| crystal | space group | theory | result | lab value |
|---|---|---|---|---|
| Ba₃Pt | No. 194 | r²SCAN | density 4.90 g/cm³; cohesive energy 3.46 eV/atom | - |
| BN₂Na₂ | No. 71 | r²SCAN | density 1.58 g/cm³; energy above competing phases 347 meV/atom; cohesive energy 3.94 eV/atom | - |
| MnNb₂S₄ | No. 58 | r2SCAN+rVV10 | density 4.99 g/cm³; cohesive energy 5.51 eV/atom | Mn0.5NbS2 (alloy, hexagonal): density = 4.71 g/cm³ |
| Ge₃Ni₂Sc₃ | No. 63 | GGA-PBE | density 5.84 g/cm³; energy above competing phases 6 meV/atom; cohesive energy 4.95 eV/atom; states at Fermi level 0.42 per eV per atom | - |